{"compound": "CsKV2N4", "space_group": "I-4m2, #119", "method": "WC", "volume per atom [Å3/atom]": 17.6}